Calculated properties

scalar-relativistic r2SCAN predicts that a free pair of neutral scandium and gallium atoms (spin-polarized (unrestricted), lowest state found) has a difference between the numbers of majority- and minority-spin electrons at 1.2 Å of 0.00, a difference between the numbers of majority- and minority-spin electrons at 1.3 Å of 0.00, a difference between the numbers of majority- and minority-spin electrons at 1.4 Å of 0.00, a difference between the numbers of majority- and minority-spin electrons at 1.5 Å of 0.00, a difference between the numbers of majority- and minority-spin electrons at 1.6 Å of 0.00 and a difference between the numbers of majority- and minority-spin electrons at 1.8 Å of 2.
ωB97M-V//r2SCAN+rVV10 gives Hf(NMe2)4 adsorbed on fluorinated β-Ga2O3(010), with 2.9 terminal F and 8.7 bridging F per nm² (intact molecule, surface coverage 0.73 nm^-2) (remark: not checked against measurements; the surface is metastable, as it has a lower form; a bond of the surface opens) an adsorption energy (negative if bound) of -4.07 eV.
LC-ωPBE-D3(BJ)/SMD//B3LYP-D4 predicts that the aqueous cleavage of the B-N bond of B(OH)2-NHBH2 (a cluster model of boron nitride) by acid hydrolysis with H3O⁺ (3 added explicit waters, c(etchant) = 1 mol/L, along the associative path) (remark: this method missed its lab check; the change with temperature is unreliable; probably too high, as the hydronium must stay beside the bond) has a log10 of the Eyring rate constant per bond (s⁻¹) at 80 °C and 1 M etchant of -3.5 and a log10 of the Eyring rate constant per bond (s⁻¹) at 160 °C and 1 M etchant of -2.3.
LAK on r2SCAN geometries predicts that an O atom (neighbours Ga at 1.94 Å (which has 3 O), Zn at 1.98 Å (4 O), Ga at 2.08 Å (5 O), In at 2.22 Å (5 O); 2.76 Å from the defect) at an O vacancy (charge +1; the missing O was bonded to 1 Ga and 3 Zn; nearest metals Ga at 1.7 Å, Zn at 1.7 Å, Zn at 2.2 Å, Zn at 2.6 Å and Zn at 2.9 Å) in amorphous mixed oxide of indium, gallium and zinc in the atomic proportions 1:1:4 (remark: not checked against measurements; a learned potential made the glass; this form is never the stable one in HSE06) has a contact hyperfine parameter for O-17 of -26.3 MHz, a ¹⁷O hyperfine principal value (smallest in magnitude) of -17.0 MHz, an intermediate-magnitude principal value of the ¹⁷O hyperfine tensor of -17.4 MHz and a ¹⁷O hyperfine tensor eigenvalue of greatest magnitude of -44.7 MHz.
r2SCAN predicts that an O atom (bonded to 3 In at 2.08 to 2.17 Å) in amorphous InGaZnO₄ with a low mass density of 4.75 g cm⁻³ (defect-free quenched configuration #5) (remark: such values missed their lab check; a learned potential made the glass) has a ¹⁷O quadrupolar coupling constant C_Q of 3.57 MHz and a η_Q of 0.67.
r2SCAN gives the palladium-hydrogen pair (Pd_Si–Hᵢ) in Si (charge state 0, C1 symmetry) a defect bond length d_H-Pd from a single-k-point calculation in the 64-site supercell of 1.670 Å and a net μ_spin of 1 μ_B.
harmonic transition-state theory on rev-vdW-DF2 gives the reaction CH3C(CH3)OH* → CH3C(CH2)OH* + H* on Mo(110) (remark: this method missed its lab check on barriers) a log10 of the forward rate constant in s⁻¹ at 200 °C of 10.8, a log10 of the forward rate constant in s⁻¹ at 300 °C of 11.2, a log10 of the forward rate constant in s⁻¹ at 400 °C of 11.5 and a log10 of the reverse rate constant in s⁻¹ at 300 °C, per site at unit coverages of 3.0.
r2SCAN+rVV10//rev-vdW-DF2 predicts that the reaction Ta(CO)3* → Ta(CO)2* + CO* on Al-terminated Al3Ta(110) (remark: the same calculation in rev-vdW-DF2 missed its lab check) has an activation energy from the adsorbed reactant of 1.56 eV.
ωB97X-D3(BJ) gives gaseous TeO(OH)⁻ (singlet, anion of: hydroxooxotellurium) a Hirshfeld partial charge on tellurium of -0.10 e, a Hirshfeld charge on the terminal O atom bonded to the central Te of -0.60 e and a Hirshfeld charge on the hydroxyl group of -0.30 e.
HSE06 on r2SCAN geometries predicts that an O atom (bonded to 2 Ga and 2 Zn; 3.60 Å from the defect) at an O vacancy (charge 0; the missing O was bonded to 1 In and 3 Ga; nearest metals Ga at 1.4 Å, Ga at 1.5 Å, Ga at 2.4 Å, In at 2.4 Å and Ga at 3.2 Å) in amorphous In-Ga-Zn oxide (In:Ga:Zn = 1:3:2) (remark: such values missed their lab check; a learned potential made the glass) has a ¹⁷O quadrupolar coupling constant C_Q of 4.04 MHz.
transition-state theory on r2SCAN+rVV10 with PBEsol's prefactor predicts that an isolated Rh adatom on Rh(111) with 0.25 ML of Ti substituted into the surface layer (remark: not checked against measurements; the program warned about an electronic state; the slab's magnetism may be an artefact; the added element's arrangement is assumed) has an adatom hop rate per path along the easy diffusion direction at 25 °C of 7800 s⁻¹, an adatom hop rate per path along the easy diffusion direction at 100 °C of 370000 s⁻¹, an adatom hop rate per path along the easy diffusion direction at 250 °C of 3.1e+07 s⁻¹ and an adatom hop rate per path along the easy diffusion direction at 400 °C of 3.6e+08 s⁻¹.
PBEsol predicts that NaAuIn2 (space group Cmcm) (r2SCAN structure, axes a < c < b) has a G/A (ballistic) across (001) of 0.507 ×10¹⁵ S/m², a G/A (ballistic) across (100) of 0.476 ×10¹⁵ S/m², a G/A (ballistic) across (010) of 0.343 ×10¹⁵ S/m², a G/A (ballistic) across (110) of 0.460 ×10¹⁵ S/m², a G/A (ballistic) across (101) of 0.477 ×10¹⁵ S/m² and a G/A (ballistic) across (011) of 0.452 ×10¹⁵ S/m².